Simulation summary

| Formula | Space group | Case | Functional | Result |
|---|---|---|---|---|
| cubic CsAu (caesium auride) | Pm3̄m | at a pressure of 4 GPa | PBE0@PBE | calculated Eg (direct) 1.535 eV |
| orthorhombic Ga₅AsSe₄ | Immm | - | HSE06 | E_form -0.35 eV atom⁻¹ |
| K6ZnCdH10 | I-42m | - | r2SCAN | volume 18.0 A^3/atom |
| tetragonal Ba₂CaN₂ (barium calcium nitride) | I4/mmm | - | PET-OMAD-S (machine-learned potential) | E_form -0.37 eV atom⁻¹ |